Q: What does r²SCAN give for ZnHfN₂ (space group P3m1)?
A: The bulk modulus is 200 GPa.

Task: estimate the r²SCAN+U result for the (20-1) surface of MgNi15Si8O32 (space group C2/m).
Answer: surface energy 1.95 J/m²

Q: What does r²SCAN+rVV10 give for Mg8Cd16Zn7MoSe32 (space group C2)?
A: The shear modulus is 17 GPa and the Young's modulus is 45 GPa.

Task: estimate the r²SCAN result for the (100) surface of Ti5TaC3 (space group C2/m).
Answer: adsorption energy of whole H2 in r2SCAN -0.29 eV